Calculations on the saddle point for O migration into the Ru(0001) surface (1.7 O atoms/nm², between its most stable site up to 2.15 Å deep and that 2.15 to 4.3 Å deep) with rev-vdW-DF2 yield a height of O above the clean surface's top atoms of -2.00 Å, a distance from O to the nearest Ru of 1.85 Å and a Bader charge of O of -0.92 e. With rev-vdW-DF2, we obtain for O substituting for one Si atom at a depth of 4.2 Å in Si-terminated TaSi2(10-12) (O relaxes off the site) a height of O above the clean surface's top atoms of -3.14 Å, a displacement of O from the lattice site of 1.26 Å, a distance from O to the nearest Si of 1.80 Å, a distance from O to the nearest Ta of 2.01 Å, a Bader charge of O of -1.37 e and a largest displacement of a host atom of 0.20 Å. Calculations on the O in-diffusion saddle point for the Si termination of IrSi(011) (axes b < a < c, 1.3 O atoms/nm², between its most stable site on the surface and that up to 2.15 Å deep) with rev-vdW-DF2 yield a height of O above the clean surface's top atoms of -2.39 Å, a distance from O to the nearest Si of 1.69 Å, a distance from O to the nearest Ir of 2.09 Å and a Bader charge of O of -1.31 e. With rev-vdW-DF2, we obtain for the O in-diffusion saddle point for the Si termination of CoSi2(111) (the most weakly bound atom of an adsorbed layer of 10.1 O atoms/nm² (5 per cell), with the others left on the surface, between its most stable site up to 2.58 Å deep and that 2.58 to 5.16 Å deep) (remark: the layer reconstructs the surface, and other reconstructions may be lower; the saddle leads to a state with a displaced host atom) a height of O above the clean surface's top atoms of -3.35 Å, a distance from O to the nearest Si of 1.69 Å, a distance from O to the nearest Co of 1.90 Å, a distance from O to the nearest other O of the layer of 5.12 Å and a Bader charge of O of -1.55 e. Calculations on the transition state for diffusion of O into the Al-terminated γ-TiAl(110) surface (indices of the four-atom cell, the most weakly bound atom of an adsorbed layer of 4.4 O atoms/nm² (3 per cell), with the others left on the surface, between its most stable site up to 2.15 Å deep and that 2.15 to 5 Å deep) with rev-vdW-DF2 yield a height of O above the clean surface's top atoms of -1.66 Å, a distance from O to the nearest Al of 1.80 Å, a distance from O to the nearest Ti of 1.95 Å, a distance from O to the nearest other O of the layer of 2.40 Å and a Bader charge of O of -1.60 e. With rev-vdW-DF2, we obtain for interstitial O in the subsurface of Al/Ni-terminated NiAl(110) (the most weakly bound atom of an adsorbed layer of 5.7 O atoms/nm² (4 per cell), with the others left on the surface, most stable site 2.15 to 4.3 Å deep) a height of O above the clean surface's top atoms of -2.38 Å, a distance from O to the nearest Al of 1.86 Å, a distance from O to the nearest Ni of 1.97 Å, a distance from O to the nearest other O of the layer of 3.91 Å and a Bader charge of O of -1.60 e. With rev-vdW-DF2, we obtain for O substituting for one Ti atom 2.8 Å beneath the Si/Ti-terminated (131) surface of C54 TiSi2 (axes a < b < c, O relaxes off the site) a height of O above the clean surface's top atoms of -2.14 Å, a displacement of O from the lattice site of 1.39 Å, a distance from O to the nearest Si of 1.77 Å, a distance from O to the nearest Ti of 2.00 Å, a Bader charge of O of -1.55 e and a largest displacement of a host atom of 0.35 Å. Calculations on O-doped Pd(100) (one substitutional O in the topmost layer) (O relaxes off the site) with rev-vdW-DF2 yield a height of O above the clean surface's top atoms of 0.88 Å, a displacement of O from the lattice site of 2.39 Å, a distance from O to the nearest Pd of 1.99 Å, a Bader charge of O of -0.69 e and a largest displacement of a host atom of 0.13 Å. With rev-vdW-DF2, we obtain for oxygen interstitial in the subsurface region of Al3Ta(110) (Al-terminated) (1.4 O atoms/nm², most stable site 2.15 to 4.3 Å deep) a height of O above the clean surface's top atoms of -3.83 Å, a distance from O to the nearest Al of 1.95 Å, a distance from O to the nearest Ta of 2.11 Å and a Bader charge of O of -1.84 e. With rev-vdW-DF2, we obtain for subsurface interstitial O under the Al/Sc-terminated Al3Sc(111) surface (the most weakly bound atom of an adsorbed layer of 10.3 O atoms/nm² (9 per cell), with the others left on the surface, most stable site 2.15 to 4.3 Å deep) (remark: the layer reconstructs the surface, and other reconstructions may be lower) a height of O above the clean surface's top atoms of -3.04 Å, a distance from O to the nearest Al of 1.85 Å, a distance from O to the nearest Sc of 2.20 Å, a distance from O to the nearest other O of the layer of 4.15 Å and a Bader charge of O of -1.79 e. Calculations on substitutional O on one Al site 4.7 Å below the Al-terminated θ-CuAl2(001) surface (O relaxes off the site) with rev-vdW-DF2 yield a height of O above the clean surface's top atoms of -6.09 Å, a displacement of O from the lattice site of 1.92 Å, a distance from O to the nearest Al of 1.82 Å, a Bader charge of O of -1.73 e and a largest displacement of a host atom of 0.18 Å. Calculations on the transition state for diffusion of O into the Ni-terminated δ-Ni2Si(100) surface (axes b < a < c, the most weakly bound atom of an adsorbed layer of 5.7 O atoms/nm² (3 per cell), with the others left on the surface, between its most stable site up to 2.15 Å deep and that 2.15 to 4.3 Å deep) with rev-vdW-DF2 (remark: a whole plane shifted sideways, so it may depend on the slab's size) yield a height of O above the clean surface's top atoms of -5.28 Å, a distance from O to the nearest Si of 1.68 Å, a distance from O to the nearest Ni of 1.94 Å, a distance from O to the nearest other O of the layer of 6.45 Å and a Bader charge of O of -1.35 e. Calculations on atomic O on the Si-terminated tetragonal MoSi2(112) surface (1.2 O atoms/nm², most stable site) with rev-vdW-DF2 yield a height of O above the clean surface's top atoms of 0.82 Å, a distance from O to the nearest Si of 1.72 Å and a Bader charge of O of -1.58 e. Calculations on Ir(111) with one Ir atom 2.2 Å below the surface replaced by O (O relaxes off the site) with rev-vdW-DF2 yield a height of O above the clean surface's top atoms of -0.92 Å, a displacement of O from the lattice site of 1.27 Å, a distance from O to the nearest Ir of 1.98 Å, a Bader charge of O of -0.76 e and a largest displacement of a host atom of 0.17 Å. With rev-vdW-DF2, we obtain for subsurface interstitial O under the Rh(111) surface (the most weakly bound atom of an adsorbed layer of 5.3 O atoms/nm² (3 per cell), with the others left on the surface, most stable site up to 2.15 Å deep) a height of O above the clean surface's top atoms of -0.35 Å, a distance from O to the nearest Rh of 1.88 Å, a distance from O to the nearest other O of the layer of 3.84 Å and a Bader charge of O of -0.83 e. With rev-vdW-DF2, we obtain for substitutional O on the Ta site 3.7 Å below the N-terminated ε-TaN(10-11) surface (O relaxes off the site) (remark: metastable, as a structure with a displaced host atom lies over 1 eV lower) a height of O above the clean surface's top atoms of -4.47 Å, a displacement of O from the lattice site of 1.92 Å, a distance from O to the nearest Ta of 1.98 Å, a distance from O to the nearest N of 2.39 Å, a Bader charge of O of -1.10 e and a largest displacement of a host atom of 0.28 Å. With rev-vdW-DF2, we obtain for the transition state for diffusion of O into the ferromagnetic Ni(111) surface (2.1 O atoms/nm², between its most stable site up to 2.15 Å deep and that 2.15 to 4.3 Å deep) a height of O above the clean surface's top atoms of -1.80 Å, a distance from O to the nearest Ni of 1.73 Å, a Bader charge of O of -0.90 e and a change in the slab's magnetic moment of -0.9 μB. With rev-vdW-DF2, we obtain for O in place of one Al atom 1.1 Å below the Al-terminated Al3Ti(110) surface (O relaxes off the site) (remark: metastable, as a structure with a displaced host atom lies lower) a height of O above the clean surface's top atoms of 0.04 Å, a displacement of O from the lattice site of 1.71 Å, a distance from O to the nearest Al of 1.87 Å, a distance from O to the nearest Ti of 1.95 Å, a Bader charge of O of -1.55 e and a largest displacement of a host atom of 0.34 Å.